* CuMg4O5 (Pnnm): r2SCAN K0 156 GPa
* CaGa2GeO8PbZn (Pc): r2SCAN calculated density 5.64 g/cm3, energy relative to competing phases 62 meV/atom, E_coh 4.77 eV/atom
* KO5PdRbTe (P-1): r2SCAN net magnetization 0.0 μ_B/atom
* Ag2O6SiTe (R3): r²SCAN+rVV10 calculated density 6.41 g/cm3, energy relative to competing phases 50 meV/atom, E_coh 4.43 eV/atom